Simulation summary

At the r²SCAN+rVV10 shifted to the HSE06 gap level, Hg2IBr (space group I4mm, #107) shows an ordinary refractive index at 589 nm of 2.42 and a nc(589 nm) of 3.56.
According to r²SCAN+rVV10 shifted to the HSE06 gap, RbHoTe2 (space group R-3m) has an ordinary refractive index at 589 nm of 2.81 and a nc(589 nm) of 2.56.
At the r²SCAN+rVV10 shifted to the HSE06 gap level, SrCl6F2 (space group P-1, #2) shows a n(589 nm) at 42° from the a axis of 1.54, a principal refractive index at 589 nm (axis inclined 26° to c) of 2.03 and a real part of the refractive index at 589 nm with the electric field 3° off the b axis of 2.16.
At the r²SCAN+rVV10 shifted to the HSE06 gap level, Ca3DyBi3 (space group Cc, #9) shows a principal refractive index at 589 nm (axis inclined 49° to c) of 4.00, a refractive index at 589 nm for light polarized along b of 4.12 and a n(589 nm) at 14° from the a axis of 4.17.
According to r²SCAN+U+rVV10 shifted to the HSE06 gap, CsLiFe2I8 (space group P-3, #147) has an ordinary refractive index at 589 nm of 2.51 and a nc(589 nm) of 2.49.
At the r²SCAN+rVV10 shifted to the HSE06 gap level, Sr2MgAs2 (space group Ibam, #72) shows a n (E ∥ a, λ = 589 nm) of 3.15, a refractive index at 589 nm for light polarized along b of 3.10 and a nc(589 nm) of 3.30.
According to r²SCAN+rVV10 shifted to the HSE06 gap, Tl2SrHgBr6 (space group R3, #146) has an ordinary refractive index at 589 nm of 2.11 and a nc(589 nm) of 2.05.
At the r²SCAN+rVV10 shifted to the HSE06 gap level, C12H19Cl3O3Si2 (space group P-1, #2) shows a real part of the refractive index at 589 nm with the electric field 39° off the b axis of 1.60, a n(589 nm) at 24° from the a axis of 1.77 and a principal refractive index at 589 nm (axis inclined 41° to c) of 1.79.
At the r²SCAN shifted to the HSE06 gap level, Ag2Zr(BO3)2 (space group C2/m, #12) shows a principal refractive index at 589 nm (axis inclined 24° to c) of 1.90, a refractive index at 589 nm for light polarized along b of 1.98 and a n(589 nm) at 11° from the a axis of 2.02.
At the r²SCAN shifted to the HSE06 gap level, SbP5O14 (space group Pnma, #62) shows a n (E ∥ a, λ = 589 nm) of 1.70, a refractive index at 589 nm for light polarized along b of 1.70 and a nc(589 nm) of 1.71.
According to r²SCAN+U+rVV10 shifted to the HSE06 gap, CrF4 (space group P21/c) has a principal refractive index at 589 nm (axis inclined 9° to c) of 1.67, a refractive index at 589 nm for light polarized along b of 1.77 and a 589 nm index of refraction with vibration direction approximately normal to (100) of 2.05.
At the r²SCAN shifted to the HSE06 gap level, Ba4Nb2TeO12 (space group R3m) shows an ordinary refractive index at 589 nm of 2.13 and a nc(589 nm) of 2.04.
According to r²SCAN+rVV10 shifted to the HSE06 gap, Tl2SnCl2F4 (space group C2/m, #12) has a principal refractive index at 589 nm (axis inclined 25° to c) of 1.85, a refractive index at 589 nm for light polarized along b of 1.88 and a n(589 nm) at 21° from the a axis of 1.91.
According to r²SCAN shifted to the HSE06 gap, AlP (space group P4_2/mnm, #136) has an ordinary refractive index at 589 nm of 2.86 and a nc(589 nm) of 2.80. Experimentally, AlP (zincblende, F-43m) has a refractive index of 3.027 (300 K) and a refractive index of 3 (300 K).
According to r²SCAN+U shifted to the HSE06 gap, Tl2HgUBr8 (space group P2/m, #10) has a n(589 nm) at 38° from the a axis of 1.90, a refractive index at 589 nm for light polarized along b of 1.96 and a principal refractive index at 589 nm (axis inclined 42° to c) of 2.03.
According to r²SCAN shifted to the HSE06 gap, Tl3MoO3F3 (space group R3, #146) has an ordinary refractive index at 589 nm of 2.20 and a nc(589 nm) of 2.05.
According to r²SCAN+rVV10 shifted to the HSE06 gap, Tl2POF5 (space group I4mm, #107) has an ordinary refractive index at 589 nm of 1.77 and a nc(589 nm) of 1.72.
According to r²SCAN+rVV10 shifted to the HSE06 gap, C16H15N3O5 (space group P-1, #2) has a principal refractive index at 589 nm (axis inclined 46° to c) of 1.71, a n(589 nm) at 41° from the a axis of 1.76 and a real part of the refractive index at 589 nm with the electric field 16° off the b axis of 1.96.
At the r²SCAN+rVV10 shifted to the HSE06 gap level, HgGe2S2 (space group R-3m) shows an ordinary refractive index at 589 nm of 4.57 and a nc(589 nm) of 4.01.
At the r²SCAN shifted to the HSE06 gap+SOC level, TlBi4F13 (space group I-4) shows an ordinary refractive index at 589 nm of 1.89 and a nc(589 nm) of 1.90.
According to r²SCAN+rVV10 shifted to the HSE06 gap, CmI2Br (space group C2/m, #12) has a principal refractive index at 589 nm (axis inclined 41° to c) of 2.01, a refractive index at 589 nm for light polarized along b of 2.05 and a n(589 nm) at 22° from the a axis of 2.09.
According to r²SCAN shifted to the HSE06 gap, InSe2O5F (space group C2221) has a n (E ∥ a, λ = 589 nm) of 1.86, a refractive index at 589 nm for light polarized along b of 1.88 and a nc(589 nm) of 1.90.
At the r²SCAN+rVV10 shifted to the HSE06 gap level, C13H18BF4NO2 (space group P21) shows a refractive index at 589 nm for light polarized along b of 1.57, a n(589 nm) at 33° from the a axis of 1.62 and a principal refractive index at 589 nm (axis inclined 34° to c) of 1.69.
According to r²SCAN+U shifted to the HSE06 gap, Na3MgCo2O6 (space group C2) has a RI (λ = 589 nm, ⊥ ab plane) of 2.11, a real part of the refractive index at 589 nm with the electric field 20° off the b axis of 2.40 and a n(589 nm) at 20° from the a axis of 2.42.
According to r²SCAN+U shifted to the HSE06 gap, Fe4Ti2O9 (space group Cc, #9) has a refractive index at 589 nm for light polarized along b of 2.25, a 589 nm index of refraction with vibration direction approximately normal to (100) of 2.38 and a principal refractive index at 589 nm (axis inclined 5° to c) of 2.59.
According to r²SCAN+rVV10 shifted to the HSE06 gap, Na3USe4 (space group Cmmm, #65) has a n (E ∥ a, λ = 589 nm) of 2.48, a refractive index at 589 nm for light polarized along b of 2.89 and a nc(589 nm) of 2.87.
At the r²SCAN shifted to the HSE06 gap level, MgB2S4O16 (space group C2/c) shows a nc(589 nm) of 1.57, a refractive index n at 589 nm for polarisation normal to (100) of 1.58 and a refractive index at 589 nm for light polarized along b of 1.59.
According to r²SCAN+U shifted to the HSE06 gap, Ba3Fe2NpO9 (space group P-3m1, #164) has an ordinary refractive index at 589 nm of 2.29 and a nc(589 nm) of 2.28.
According to r²SCAN+rVV10 shifted to the HSE06 gap, GdIrBr6 (space group C2, #5) has an index of refraction at 589 nm almost perpendicular to the ab-plane of 2.15, a n(589 nm) at 5° from the a axis of 2.21 and a refractive index at 589 nm for light polarized along b of 2.21.
According to r²SCAN shifted to the HSE06 gap, HgCrIO6 (space group P312, #149) has an ordinary refractive index at 589 nm of 2.34 and a nc(589 nm) of 2.14.
At the r²SCAN shifted to the HSE06 gap level, HfGeO4 (space group I4_1/amd, #141) shows an ordinary refractive index at 589 nm of 1.92 and a nc(589 nm) of 2.01.
At the r²SCAN+U shifted to the HSE06 gap level, Zn2FeNpO6 (space group P-1, #2) shows a real part of the refractive index at 589 nm with the electric field 25° off the b axis of 2.22, a n(589 nm) at 50° from the a axis of 2.27 and a principal refractive index at 589 nm (axis inclined 30° to c) of 2.36.